DFT results

Formula  Space group  System  lab value  Functional  Result
monoclinic VO2 (vanadium oxide)  P21/c  bands: r2scan, kelvin: 600  VO2 (monoclinic M1, P21/c): band gap = 0.7 eV (approximate, insulating phase below 68 C)  r2SCAN+DMFT on the frontier bands at 600 K, paramagnetic  calculated paramagnetic-state energy gap from dynamical mean-field theory applied to the frontier bands 1.6 eV; long-lived μ_loc (DMFT, frontier bands) 1 μ_B
trigonal MgTi2CN2  P-3m1  -  -  r2SCAN meta-GGA  modulus of rigidity (G) 177 GPa; Young modulus 423 GPa